{"compound": "HgSn4S5", "space_group": "R-3m", "system": "on the lattice of PbSn4S5", "method": "DFT (r2SCAN)", "remark": "without LO-TO splitting", "highest zone-center phonon [cm-1]": 212}